Calculated properties

Crystal; Space group; System; Method; Result
Ni2SrP4 (3 1 2) surface; I4/mmm, no. 139; spin-restricted; r²SCAN; surface energy 0.84 J/m²
CrLu2O6; Pc, no. 7; -; HSE06; computed least direct gap 3.24 eV
Mg4Se3S; Pm-3m, no. 221; -; r2SCAN+rVV10; volume 19.6 Å³ per atom
Zr3Fe5Al; P63/mcm; -; r²SCAN; volume 15.1 Å³ per atom